DFT results

With DFT-PBE, we obtain for the (11$\bar{2}$0) surface of ordered InP$_{0.5}$As$_{0.5}$ in P3m1 (slab thickness = 6.4 Å) an average distance from each atom to its closest neighbor of 2.585 angstrom, an extent of the slab's atomic coordinates along the surface normal of 4.862 angstrom and a closest atom–atom distance of 2.529 angstrom.